First-principles data

crystal & symmetry & case & method & result \\
\hline
gadolinium chromate(V) zircon & - & - & hybrid DFT (HSE06) & computed band gap 1.82 eV \\
trigonal MgZn$_7$O$_8$ & P3m1 & - & hybrid DFT (HSE06) & density 5.31 g/cc; energy relative to competing phases 9 meV atom⁻¹ \\
orthorhombic neodymium indium oxide (NdInO$_3$) & Pnma & (120) surface & DFT (r2SCAN) & surface energy 1.42 J/m2 \\
GeBrF & Pnma & - & r²SCAN+rVV10 & cell volume per atom 22.5 Å3/atom \\
Zr2GaSb3 & P-4m2 & - & r²SCAN+rVV10 & E$_f$ -0.69 eV per atom \\
Sc6Co5 & I4/mmm & (001) surface & DFT (r2SCAN) & surface energy 0.97 J/m2 \\
tetragonal CuMg$_2$InS$_4$ & I-42m & - & hybrid DFT (HSE06) & computed smallest direct band-gap energy E$_g$,dir 2.42 eV; computed energy gap including spin-orbit interaction 2.41 eV \\
BeTe & F-43m & - & DFT (r2SCAN) & cell volume per atom 22.8 Å3/atom \\